DFT results

alpha-quartz SiO2 (P3221), N on O's site next to interstitial Li, charge +1, C1 symmetry, local vibrational mode: the only one, in a phonon gap by HSE06 at r2SCAN's lattice (remark: its lab check passed, but had no case like this) -> harmonic frequency 1004 cm^-1
clean Si(111)-2×2 with adatoms, band of the symmetric Si-H stretch of SiH2 bonded to two Si (one mode per cell) at the reacting site after the step Si2H6(g) → Si2H5* + H* (at an adatom and the nearest rest atom (bare Si and bare Si)), cell area 1.5 nm² by PBEsol (remark: the product may have lower forms) -> harmonic vibrational frequency 2102 cm^-1
NH2/NH-terminated β-Si3N4(0001) (6.0 NH2 nm⁻², 6.0 NH nm⁻²), band of the antisymmetric deformation of CH3 bonded to N (4 modes per cell) at the reacting site after the step N-H* + SiMe3(NMe2) → N-SiMe2(NMe2)* + CH4, cell area 1.5 nm² by r2SCAN+rVV10 (remark: such values missed their lab check in r2SCAN+rVV10; the product may have lower forms) -> intensity-weighted average harmonic wavenumber 1486 cm^-1, harmonic band position after H → D exchange 1069 cm^-1
HfZrO4 (Pc), N on O's site, polar orthorhombic phase, Hf and Zr in alternate (001) planes, charge +3, at a 3-fold site of O, C1 symmetry, local vibrational mode: the highest of 2, mainly a stretch of O-N by r2SCAN (remark: its lab check passed, but had no case like this; the structure may be metastable in r2SCAN) -> harmonic frequency 937 cm^-1, harmonic LVM frequency (defect nitrogen as ¹⁵N instead of ¹⁴N) 918 cm^-1, ¹⁸O-labelled mode wavenumber in the harmonic approximation (label replacing one ¹⁶O at 1.44 Å from the N of the defect) 924 cm^-1
4H-SiC, interstitial C complexed with interstitial C (C_i–C_i), 4H polytype, charge +2, Cs symmetry, local vibrational mode: the 3rd highest of 4 by RPBE at r2SCAN's lattice -> harmonic frequency 1099 cm^-1
monoclinic HfO2, C substitutional on O (C_O), charge -2, at a 4-fold site of O, C1 symmetry, local vibrational mode: the only one by RPBE at r2SCAN's lattice (remark: its lab check passed, but had no case like this; may lie within the host's longitudinal optical band) -> harmonic frequency 863 cm^-1
gaseous BiBr3, name: bismuth tribromide by ωB97X-D3(BJ) -> ω_harm (mode 1 of 6, numbered by increasing wavenumber) 70 cm^-1, ω_harm (mode 2 of 6, numbered by increasing wavenumber) 70 cm^-1, ω_harm (mode 3 of 6, numbered by increasing wavenumber) 86 cm^-1, ω_harm (mode 4 of 6, numbered by increasing wavenumber) 239 cm^-1, ω_harm (mode 5 of 6, numbered by increasing wavenumber) 239 cm^-1, ω_harm (mode 6 of 6, numbered by increasing wavenumber) 250 cm^-1
clean Si0.5Ge0.5(001)-2×1, band of the Si-Si stretch of SiH3 bonded to Si (mixed with the motion of the slab's own bonds; one mode per cell) at the reacting site after the step SiH4(g) → SiH3* + H* (at the two atoms of one dimer (bare Si and bare Si)), 2.5 nm² cell by r2SCAN+rVV10 (remark: the product may have lower forms) -> harmonic vibrational frequency 466 cm^-1
hydroxylated α-Al2O3(0001) with a bridging OH density of 15.3 nm⁻², band of the O-H stretch of hydrogen-bonded OH bonded to two Al and Hf (2 modes per cell) at the reacting site after the step O-H* + HfCl4 → O-HfCl3* + HCl, cell area 1.4 nm² by rev-vdW-DF2 (remark: such values missed their lab check in r2SCAN+rVV10; the product may have lower forms) -> intensity-weighted average harmonic wavenumber 3209 cm^-1
wurtzite GaN (P63mc), In substitutional on Ga complexed with a H interstitial (In_Ga–H_i), charge -1, Cs symmetry, local vibrational mode: the 3rd highest of 3 by PBEsol at r2SCAN's lattice -> harmonic vibrational frequency (72-site supercell, single k-point) 1146 cm^-1
hydroxylated bixbyite In2O3(111) slab carrying 3.4 bridge-bonded OH per nm², band of the bend of OH bonded to three In (the higher in wavenumber of 2 such; one mode per cell) at the reacting site before the step O-H* + MoO2Cl2 → O-MoO2Cl* + HCl, cell area 1.8 nm² by PBEsol (remark: such values missed their lab check in r2SCAN+rVV10) -> harmonic vibrational frequency 635 cm^-1
N2 O1 Si2 (Cmc21), N vacancy complexed with a H interstitial (V_N–H_i), charge -2, C1 symmetry, local vibrational mode: the only one, mainly a stretch of Si-H by HSE06 at r2SCAN's lattice -> harmonic frequency 1790 cm^-1
diamond-cubic Ge (Fd-3m), B on Ge's site, at the measured lattice, charge -1, Td symmetry, local vibrational mode: the only one, 3-fold degenerate by PBEsol -> harmonic vibrational frequency (64-site supercell, single k-point) 546 cm^-1
gaseous BF2I⁺, doublet, cation of: difluoroiodoborane by ωB97X-D3(BJ) -> ω_harm (mode 1 of 6, numbered by increasing wavenumber) 196 cm^-1, ω_harm (mode 2 of 6, numbered by increasing wavenumber) 260 cm^-1, ω_harm (mode 3 of 6, numbered by increasing wavenumber) 501 cm^-1, ω_harm (mode 4 of 6, numbered by increasing wavenumber) 553 cm^-1, ω_harm (mode 5 of 6, numbered by increasing wavenumber) 1157 cm^-1, ω_harm (mode 6 of 6, numbered by increasing wavenumber) 1638 cm^-1
AlN(0001) surface with 75% of the surface Al sites terminated by NH2 and 25% by NH3, band of the scissor of NH2 bonded to Al (the higher in wavenumber of 2 such; 2 modes per cell), cell area 1.0 nm² by rev-vdW-DF2 (remark: the slab has an unscreened polarization field) -> intensity-weighted average harmonic wavenumber 1548 cm^-1
h-BN (P63/mmc), Si substitutional on B complexed with a H interstitial (Si_B–H_i), at the measured lattice, charge 0, C3v symmetry, local vibrational mode: the only one, mainly a stretch of Si-H by HSE06 -> harmonic frequency 2553 cm^-1
C (Fd-3m), Be on C's site next to interstitial H, charge -1, Cs symmetry, local vibrational mode: the 2nd highest of 3 by RPBE at r2SCAN's lattice -> harmonic frequency 1881 cm^-1
ZB ZnS(110) at a coverage of 1 H2S per top-layer Zn (2/3 as H2S*, 1/3 as SH* + H*), band of the S-H stretch of SH bonded to three Zn (2 modes per cell), cell area 1.2 nm² by PBEsol -> intensity-weighted average harmonic wavenumber 2426 cm^-1
gaseous SbH2Cl⁻, doublet, anion of: chlorodihydridoantimony by ωB97X-D3(BJ) -> ω_harm (mode 1 of 6, numbered by increasing wavenumber) 143 cm^-1, ω_harm (mode 2 of 6, numbered by increasing wavenumber) 274 cm^-1, ω_harm (mode 3 of 6, numbered by increasing wavenumber) 348 cm^-1, ω_harm (mode 4 of 6, numbered by increasing wavenumber) 848 cm^-1, ω_harm (mode 5 of 6, numbered by increasing wavenumber) 1968 cm^-1, ω_harm (mode 6 of 6, numbered by increasing wavenumber) 1971 cm^-1
indium gallium zinc oxide InGaZnO4 (P2/m), Al substitutional on Ga complexed with an O vacancy (Al_Ga–V_O), Ga and Zn ordered in rows, charge +2, C1 symmetry, local vibrational mode: the 2nd highest of 4 by PBEsol at r2SCAN's lattice (remark: its lab check passed, but had no case like this; the structure may be metastable in r2SCAN) -> harmonic frequency 763 cm^-1
B4 ZnO, Li substitutional on Zn complexed with a N substitutional on O (Li_Zn–N_O), charge -1, C3v symmetry, local vibrational mode: the highest of 4, 2-fold degenerate by r2SCAN (remark: its lab check passed, but had no case like this) -> harmonic frequency 625 cm^-1, harmonic LVM frequency (defect nitrogen as ¹⁵N instead of ¹⁴N) 608 cm^-1
gaseous ZrCl2⁺, doublet, cation of: zirconium dichloride by ωB97X-D3(BJ) -> ω_harm (mode 1 of 3, numbered by increasing wavenumber) 92 cm^-1, ω_harm (mode 2 of 3, numbered by increasing wavenumber) 462 cm^-1, ω_harm (mode 3 of 3, numbered by increasing wavenumber) 482 cm^-1
β-Ga2O3, Mg substitutional on Ga complexed with a H interstitial (Mg_Ga–H_i), charge 0, at a 6-fold site of Ga, C1 symmetry, local vibrational mode: the 2nd highest of 2, a bend or wag of H across its bond to O by PBEsol at r2SCAN's lattice -> harmonic frequency 1194 cm^-1